First-principles data

Calculations on one impact of a neutral 35 eV Ar atom on Cl/Si(100) at a coverage of 10.2 atoms/nm² (starting from the clean p(2×2) buckled-dimer surface) (0° incidence, aimed 0.1 Å from the midpoint of the widest opening between the uppermost atoms, line of flight 0.29 Å from a Cl atom lying 1.1 Å beneath the top and 0.60 Å from a Si atom lying 3.0 Å beneath the top, T_slab = 0 K, depths below the topmost host atom (negative above)) with r²SCAN molecular dynamics (remark: one trajectory, not a mean) yield an E_kin of the projectile at 45.7 fs of 1.83 eV, an E_kin of the projectile at 68.7 fs of 1.02 eV, an E_kin of the projectile at 104.6 fs of 0.55 eV, an E_kin of the projectile at 142.7 fs of 0.53 eV, an E_kin of the projectile at 220.7 fs of 0.54 eV and an E_kin of the projectile at 259.5 fs of 0.53 eV.
With DD-r²SCAN, we obtain for a Be–Sn defect pair (Be_C–Sn_C) in diamond (carbon) (energetically preferred configuration in each charge state) a (1+/0) defect level above the top of the valence band of 0.58 eV, a rate of change with pressure of E_T − E_V for the (+1/0) level of 3 meV/GPa and a pressure coefficient of E_C − ε(+1/0) of 3 meV/GPa.
With r²SCAN on HSE06 geometries, we obtain for a B–P defect pair (B_Si–P_Si) in sinoite (disilicon dinitride oxide) (charge +1, spin 1/2, about C1 symmetry, nucleus: N with 1 B at 1.66 Å and 2 Si at 1.81 to 1.82 Å, with the most spin) (remark: not fully relaxed; in a test radical the isotropic part was over 25% off the all-electron value) a ¹⁴N Fermi contact hyperfine constant of 49.7 MHz and a dipolar hyperfine coupling T of ¹⁴N (A∥ = A_iso + 2T) of 35.3 MHz.
With optB88-vdW//rev-vdW-DF2, we obtain for the reaction Ti(CH3CH(CH3)O)4(g) + Al(C2H5)3(g) → TiAl(s) + 15/4 CH3CH(CH3)OH(g) + 1/4 CH3CHCH2(g) + 23/8 C2H4(g) + 1/4 CO(g) (remark: this method missed its lab check, putting depositions too far uphill) an electronic energy change of the reaction, ΔE of 7.13 eV, a Gibbs free energy change at 200 °C for gaseous reactants and products each at 1 bar of 3.38 eV, a Gibbs free energy change at 300 °C for gaseous reactants and products each at 1 bar of 2.65 eV and a Gibbs free energy change at 400 °C for gaseous reactants and products each at 1 bar of 1.93 eV.
Calculations on a free-standing (100) slab of polar orthorhombic (Pca21) Hf0.5Zr0.5O2 with 6 cation layers (c as the polar axis, Hf layers alternating with Zr layers, each surface carrying 3 adsorbed H2O per 26 Å²) with one-shot HSE06 on r²SCAN+rVV10 orbitals and geometries (remark: the same calculation in r2SCAN+rVV10 missed its lab check; the bare film is only metastable) yield an integral adsorption energy per H2O, starting from the uncovered film (negative for exothermic uptake) of -0.933 eV.
Calculations on an Al–N defect pair (Al_Sc–N_O) in cubic scandium(III) oxide (energetically preferred configuration in each charge state) with DD-r²SCAN (remark: the pair may not be bound; not checked against measurements) yield a lowest principal elastic dipole moment at charge -1 and E_F = E_v (positive sign: defect expands the lattice) of -7.2 eV, a P_2 (principal elastic dipole components ordered P_1 ≤ P_2 ≤ P_3, positive = expansive), q = -1, E_F = E_VBM of -6.8 eV and a largest elastic dipole eigenvalue at charge -1, Fermi energy at the valence-band maximum (positive if the lattice expands) of -3.4 eV.
With HISS, we obtain for In-on-Al substitutional defect near the amorphous Al2O3/amorphous InGaZn4O7 heterointerface (distance to interface 2 = 5.1 Å, in a-Al2O3, O coordination number 5) (remark: one site in one model; shallow levels aren't counted) a charge state stable throughout the band gap of amorphous InGaZn4O7 of 0.00 e.
With PBE0-D3(BJ)/SMD//B3LYP-D4, we obtain for acid hydrolysis of the W–O bond in the WO3 cluster model WO2(OH)-OWO2OH by aqueous H3O⁺ (extra explicit H2O: 6, etchant: 1 mol/L, reaction type: hydrolysis) (remark: this method missed its lab check; includes the metal's uptake of water; the metal may hold too few waters; forms with a further bridge, which can be much lower, were left out) a G(reactant complex) − G(separated reactants) at 25 °C of -32.1 kJ mol⁻¹, a G(TS) − ΣG(isolated reactants) for W–O bond cleavage at 25 °C of 18.5 kJ mol⁻¹ and a relative Gibbs energy of the post-reaction complex (25 °C, separated reactants as zero) of 0.4 kJ mol⁻¹.
With r²SCAN+rVV10//rev-vdW-DF2, we obtain for (CH3)2NNH2 on Rh(111) in the presence of preadsorbed Cp (1.9 × 10¹⁴ cm⁻²) (1.57 nm² surface supercell) (remark: the same calculation in rev-vdW-DF2 missed its lab check on clean surfaces; the slab's lower magnetic state isn't used) an adsorbate binding energy (negative = attractive) of -1.49 eV.
Calculations on an O atom (bonded to 3 Pd of the surface) of adsorbed atomic O on clean Pd(111) (surface coverage 0.95 nm⁻²) with r²SCAN ΔSCF on r²SCAN+rVV10 geometries yield an O 1s core-level binding energy relative to E_F (calibrated against one experimental peak) of 529.44 eV.
Calculations on a Ga atom (bonded to 5 O; to 4 O without the defect; 3.87 Å from the defect) at an O vacancy (charge 0; the missing O was bonded to 3 Ga; nearest metals Ga at 1.9 Å, Ga at 2.2 Å, Ga at 2.4 Å, Ga at 2.6 Å and Ga at 3.9 Å) in amorphous In-Ga oxide (In:Ga = 1:5) with r2SCAN (remark: not checked against measurements; a learned potential made the glass; with the core hole its sign may differ) yield an initial-state Ga 1s core-level binding energy shift relative to the Ga average in the defect-free film of 0.11 eV and an initial-state chemical shift of the Ga 1s XPS binding energy from the same atom's defect-free value of -0.28 eV.
Calculations on a Si dangling bond with N_3 back-bonding and an added F, near the Si3N4-on-GaN(1-100) interface (4.5 Å deep in a-Si3N4, measured from interface 1) with r2SCAN (remark: one site in one model; the site was built around H, so may be tight; a lower structure may be missing; not checked against measurements) yield a dissociation energy for release of a free F atom, defect charge q = 0 in both initial and final states of 6.27 eV, an E_bind(F) (relative to the isolated atom, ε_F at the VBM of GaN, positive if exothermic) of 3.80 eV, a binding energy relative to an isolated F atom with the Fermi level at midgap of GaN (positive = bound) of 4.98 eV and an E_b vs. free F atom (E_F = E_c of GaN, > 0 if bound) of 6.16 eV.